Calculated properties

## orthorhombic BaTaNb2O6 (Amm2, no. 38), neutral O vacancy defect (VO) (next to 2 Nb and 2 Ta), supercell size: 30 atoms
LDA results
avg. 1NN radial relaxation around the defect (+ outward, − inward): 0.021 Å
max. displacement of host atoms: 0.455 Å

## monoclinic GeSi3O8 (P2/m, no. 10)
PBEsol results
a: 4.248 Å
b lattice parameter: 2.730 Å
unit-cell edge length c: 8.520 Å

## monoclinic WSeTe (Cm, no. 8), Nb incorporated on the W sublattice (NbW) (next to 1 Se and 5 Te), 1 out of 8
PBE+D3(BJ) results
ΔE_sub: -0.84 eV

## monoclinic CdSn2O3 (C2/m, no. 12), N incorporated on the O sublattice (NO) (next to 1 Cd and 3 Sn), 1 out of 18
r²SCAN+D3(BJ) results
total magnetic moment per cell: 1 Bohr magnetons
maximum atom-resolved spin moment: 0.119 Bohr magnetons

## monoclinic Sb4Sn7Ge (P2, no. 3)
PBEsol results
density of states N(E) averaged over approximately EF ± 0.4 eV: 0.480 states/eV per atom

## Sn4Ge3 (C2/m)
PBE results
remark: doubtful
density of states N(E) averaged over approximately EF ± 0.2 eV: 0.465 states/eV per atom

## hexagonal dihafnium sulfide(10-10) surface (P6_3/mmc, no. 194), slab thickness = 5.9 Å
PBE results
density of states N(E) averaged over approximately EF ± 0.2 eV: 1.235 states/eV per atom

## tetragonal Al4AsPSb2 (P-42m, no. 111)
PET-MAD-S 1.6 (machine-learned potential) results
mixing energy relative to Al2AsSb and Al2PSb in the P-4m2 structure: 0.522 meV atom⁻¹

## monoclinic NbMoS4 (Cm, no. 8), 2D sheet, N = 3 layers
PBE+D3(BJ) results
cleavage energy Ecl: 0.62 J/m2

## LiAgF2 (R-3m), (10-10) surface, 5.1 Å film
PBEsol results
electron affinity χ: 4.48 eV

## orthorhombic Ti2N2O (Cmc2_1, no. 36)
PBE results
a: 10.09 Å
b lattice parameter: 6.051 Å
unit-cell edge length c: 5.463 Å
D_calc: 2.784 g/cc
nearest-neighbor distance averaged over all atoms: 1.857 Å
closest atom–atom distance: 1.824 Å

## orthorhombic Ta2NbSi6 (C222, no. 21)
rev-vdW-DF2 results
remark: doubtful: it includes the strain energy of another functional's geometry
heat of formation: -0.46 eV atom⁻¹

## β-brass (CuZn), (110)-oriented surface, slab thickness = 12.5 Å
r²SCAN+D3(BJ) results
calculated band gap: 0.00 eV
observed: bulk CuZn (Pm-3m): band gap 0 eV (metallic, no gap)

## MgPt2Al, (001) film, about 10 Å thick (on the ordered crystal's own axes), with Zn for the outermost Mg
PBEsol results
remark: doubtful
density of states N(E) averaged over approximately EF ± 0.2 eV: 0.426 states/eV per atom

## hexagonal ZrNbN2 (P-6m2, no. 187), neutral Zr vacancy defect (VZr), supercell size: 36 atoms
PBE results
density of states N(E) averaged over approximately EF ± 0.4 eV: 0.313 states/eV per atom

## Sb2O3 (P21/c)
PBE+D3(BJ) results
D_calc: 5.603 g/cc
nearest-neighbor distance averaged over all atoms: 2.008 Å
a: 4.222 Å
b lattice parameter: 14.40 Å
unit-cell edge length c: 7.036 Å
β (conventional cell): 126.1 deg
observed: Sb2O3 (orthorhombic (valentinite), Pccn): density 5.67 g/cm³ (298 K)

## tetragonal InAlP2(100) surface (P-4m2, no. 115), slab thickness = 18.0 Å
r²SCAN+D3(BJ) results
IP: 5.54 eV

## CuP2 (P21/c)
HSE06 results
calculated smallest direct gap: 1.555 eV

## rhombohedral In2SeS (R3m, no. 160), As incorporated on the S sublattice (AsS) (site 1 of 2), 1 out of 8
rVV10 results
ΔE_sub: 1.65 eV

## TiTaNbC3 (I4mm)
PBEsol results
cell volume per atom: 10.7 Å³/atom

## orthorhombic GaAlN2(100) surface (Pmn2_1, no. 31), slab thickness = 9.5 Å
PBEsol results
calculated smallest direct gap: 2.334 eV

## monoclinic InGaAl2P4(010) surface (Cm, no. 8), slab thickness = 9.8 Å
r2SCAN results
remark: doubtful: it includes the strain energy of another functional's geometry
specific surface energy: 0.90 J/m2

## trigonal zirconium ditelluride (P-3m1, no. 164), 2D sheet, N = 4 layers
LDA results
density of states N(E) averaged over approximately EF ± 0.2 eV: 0.340 states/eV per atom

## rhombohedral Al2NP(11-20) surface (R3m, no. 160), slab thickness = 8.7 Å
r2SCAN results
remark: doubtful: it includes the strain energy of another functional's geometry
specific surface energy: 0.54 J/m2